Computed values

crystal & system & functional & remark & Ge 3d5/2 binding energy (referenced to the vacuum level of the adsorbate-free surface, calibrated to one measured line) [eV] & Ge 3d5/2 core-level shift with respect to the substrate line [eV] \\
\hline
bare Ge(100) p(2×2) surface with tilted dimers & surface Ge atom (bonded to 3 Ge, and to Si of the adsorbate; 0.4 Å below the adsorbate-free surface's top heavy atom) beside the adsorbed product of the step SiH3(NiPr2) → SiH3* + NiPr2*, adsorbed at a surface density of 0.78 × 10¹⁴ per cm² & PBEsol ΔSCF on r2SCAN+rVV10 geometries & its lab check passed, but had no case like this; a 3p hole stands in for the 3d one; the product may have lower forms & 33.71 & -0.11 \\